DFT results

According to r2SCAN+rVV10 on rescaled rev-vdW-DF2 geometries, CuAl₂(001) (θ phase, Al termination) with Ir on one top-plane Al site (Ir relaxes off the site) (remark: the same calculation in rev-vdW-DF2 missed its lab check on pure metals; run without spin, though it may be magnetic) has a substitution energy E_sub (Ir on the Al site, elemental solid reference states) of -0.69 eV and an energy of the impurity at this site relative to the same kind of site 4.7 Å deep (negative means more stable here) of 0.05 eV.
According to BEEF-vdW on rescaled rev-vdW-DF2 geometries, Cu-substituted NiAl(100) (Al-terminated, one Al → Cu, site depth 5.7 Å) (remark: the same calculation in rev-vdW-DF2 missed its lab check on pure metals; the clean slab may be magnetic) has a substitution energy E_sub (Cu on the Al site, elemental solid reference states) of 1.09 eV.
At the DFT (r2SCAN) level, substitutional Bi on the W site in amorphous W₃₆Si₁₄N₅₀ (mean over sites) (remark: not checked against measurements; a learned potential made the glass) shows a ΔE_sub, reference: bulk Bi, bulk W of 2.78 eV.
According to PBEsol on r2SCAN geometries, Nb on Ni's site in amorphous Ni50Ta50 (mean over sites) (remark: not checked against measurements; a learned potential made the glass; only 2 sites gave a value) has a ΔE_sub, reference: bulk Nb, bulk Ni of 1.14 eV.
According to RPBE on rescaled rev-vdW-DF2 geometries, Ir in place of one Ta atom 0.8 Å below the Si-terminated TaSi2(10-12) surface (remark: the same calculation in rev-vdW-DF2 missed its lab check on pure metals) has a substitution energy E_sub (Ir on the Ta site, elemental solid reference states) of -0.22 eV and an energy of the impurity at this site relative to the same kind of site 4.2 Å deep (negative means more stable here) of -1.26 eV.
According to BEEF-vdW on rescaled rev-vdW-DF2 geometries, Pd-substituted Al₃Ta(110) (Al-terminated, one Al → Pd, site depth 5.3 Å) (remark: the same calculation in rev-vdW-DF2 missed its lab check on pure metals) has a substitution energy E_sub (Pd on the Al site, elemental solid reference states) of -0.16 eV.
According to r2SCAN+rVV10 on rescaled rev-vdW-DF2 geometries, substitutional Hf at a lattice site 1.7 Å below the ferromagnetic Ni(100) surface (remark: the same calculation in rev-vdW-DF2 missed its lab check on pure metals) has an E_f(Hf_Ni) vs. solid Hf and FM bulk Ni of -1.04 eV and an energy of the impurity at this site relative to the same kind of site 5.2 Å deep (negative means more stable here) of -0.16 eV.
At the RPBE on rescaled rev-vdW-DF2 geometries level, the Pt_Si defect 5.1 Å beneath the Si/Ti-terminated (0001) surface of Ti₅Si₃ (remark: the same calculation in rev-vdW-DF2 missed its lab check on pure metals) shows a substitution energy E_sub (Pt on the Si site, elemental solid reference states) of 0.42 eV.
At the RPBE on rescaled rev-vdW-DF2 geometries level, substitutional H on the Ti site 4.5 Å below the Si-terminated C49-TiSi₂(021) surface (axes a < c < b, H sits at the side of the vacancy, whose formation is included) (remark: the same calculation in rev-vdW-DF2 missed its lab check on pure metals; the real surface would probably be partly covered by its own adatoms) shows an E_sub(H_Ti), references ½ H₂ gas and solid Ti of 3.71 eV.
At the rev-vdW-DF2 level, Cu-substituted Ru(101̄1) (one host atom replaced in the top layer) (remark: this method missed its lab check on pure metals) shows a substitution energy E_sub (Cu on the Ru site, elemental solid reference states) of -0.17 eV and an energy of the impurity at this site relative to the same kind of site 4.4 Å deep (negative means more stable here) of -1.06 eV.
At the DFT (r2SCAN) level, substitutional Na on the Ti site in amorphous Ti₄₇N₃₃O₂₀ (mean over sites) (remark: not checked against measurements; a learned potential made the glass) shows a ΔE_sub, reference: bulk Na, bulk Ti of 2.43 eV.
At the rev-vdW-DF2 level, Pd substituting for one Ir atom at a depth of 0.6 Å in Si-terminated IrSi(011) (axes b < a < c) (remark: this method missed its lab check on pure metals) shows a substitution energy E_sub (Pd on the Ir site, elemental solid reference states) of -0.32 eV and an energy of the impurity at this site relative to the same kind of site 3.5 Å deep (negative means more stable here) of -0.15 eV.
According to r2SCAN+rVV10 on rescaled rev-vdW-DF2 geometries, substitutional P replacing one Ti atom at a depth of 2.2 Å beneath the TiN(100) surface (remark: the same calculation in rev-vdW-DF2 missed its lab check on pure metals) has an energy change on replacing one titanium atom with phosphorus drawn from gaseous PH₃ less 3/2 H₂, the removed atom going to solid titanium of 6.25 eV and an energy of the impurity at this site relative to the same kind of site 4.2 Å deep (negative means more stable here) of -0.02 eV.
According to r2SCAN+rVV10 on rescaled rev-vdW-DF2 geometries, Mg substituting for one Si atom 0.6 Å below the Si-terminated (101̄1) surface of MoSi₂ in its hexagonal form (remark: the same calculation in rev-vdW-DF2 missed its lab check on pure metals) has a substitution energy E_sub (Mg on the Si site, elemental solid reference states) of -0.02 eV and an energy of the impurity at this site relative to the same kind of site 4.5 Å deep (negative means more stable here) of -1.38 eV.
According to DFT (r2SCAN), substitutional Re on the Zr site in amorphous Zr₄₁Si₁₁N₄₈ (mean over sites) (remark: not checked against measurements; a learned potential made the glass) has a ΔE_sub, reference: bulk Re, bulk Zr of 4.10 eV.
At the RPBE on rescaled rev-vdW-DF2 geometries level, Zn substituting for one Si atom at a depth of 5.0 Å in Ni/Si-terminated NiSi(010) (axes b < a < c) (remark: the same calculation in rev-vdW-DF2 missed its lab check on pure metals) shows a substitution energy E_sub (Zn on the Si site, elemental solid reference states) of 0.69 eV.
According to BEEF-vdW on rescaled rev-vdW-DF2 geometries, Cu in place of one N atom 0.8 Å below the N-terminated ε-TaN(10-11) surface (Cu relaxes off the site) (remark: the same calculation in rev-vdW-DF2 missed its lab check on pure metals) has a substitution energy of Cu for N, Cu from solid Cu, N returned to gaseous NH₃ minus 3/2 H₂ of 1.75 eV and an energy of the impurity at this site relative to the same kind of site 4.8 Å deep (negative means more stable here) of -4.75 eV.
At the DFT (r2SCAN) level, substitutional V on the Ti site in amorphous TiB₂ (mean over sites) (remark: not checked against measurements; a learned potential made the glass) shows a ΔE_sub, reference: bulk V, bulk Ti of 0.54 eV.
According to DFT (r2SCAN), substitutional Ti on the Pd site in amorphous Pd₈₀Si₂₀ (mean over sites) (remark: not checked against measurements; a learned potential made the glass) has a ΔE_sub, reference: bulk Ti, bulk Pd of -0.87 eV.
According to PBEsol on r2SCAN geometries, Ta on Ru's site in amorphous Ru50Ti50 (mean over sites) (remark: not checked against measurements; a learned potential made the glass) has a ΔE_sub, reference: bulk Ta, bulk Ru of 0.64 eV.
According to RPBE on rescaled rev-vdW-DF2 geometries, H-doped Cu(100) (one substitutional dopant, site 1.8 Å below the surface) (H sits at the side of the vacancy, whose formation is included) (remark: the same calculation in rev-vdW-DF2 missed its lab check on pure metals) has an E_sub(H_Cu), references ½ H₂ gas and solid Cu of 0.62 eV and an energy of the impurity at this site relative to the same kind of site 5.4 Å deep (negative means more stable here) of -0.66 eV.
At the r2SCAN+rVV10 on rescaled rev-vdW-DF2 geometries level, Ir in place of one Mo atom 1.5 Å below the Si-terminated Mo3Si(110) surface (remark: the same calculation in rev-vdW-DF2 missed its lab check on pure metals) shows a substitution energy E_sub (Ir on the Mo site, elemental solid reference states) of 0.41 eV and an energy of the impurity at this site relative to the same kind of site 4.1 Å deep (negative means more stable here) of -0.33 eV.
According to RPBE on r2SCAN geometries, substitutional K on the Ta site in amorphous Ta₄N (mean over sites) (remark: not checked against measurements; a learned potential made the glass) has a ΔE_sub, reference: bulk K, bulk Ta of 5.32 eV.
According to rev-vdW-DF2, Sc-terminated ScSi(010) with one Sc atom in the surface plane replaced by In (axes c < a < b, In relaxes off the site) (remark: this method missed its lab check on pure metals; run without spin, though it may be magnetic) has an energy change on replacing one scandium atom with indium drawn from gaseous InH₃ less 3/2 H₂, the removed atom going to solid scandium of -0.36 eV and an energy of the impurity at this site relative to the same kind of site 4.8 Å deep (negative means more stable here) of -1.07 eV.